Simulation summary

* Mo (Im3̄m), (4 3 1̄)-oriented surface, miscut from (110), without reconstruction: PBEsol (remark: not checked against measurements) E_surf 3.33 J m⁻²